First-principles data

* Cd₄ZnHgS₆ (Cm): r2SCAN hole mass (harmonic mean over directions) 0.365 m_e, median energy of the optical transitions 5.992 eV, energy of mixing from Cd2HgS3 and Cd2ZnS3 in the Imm2 structure 2.219 meV/atom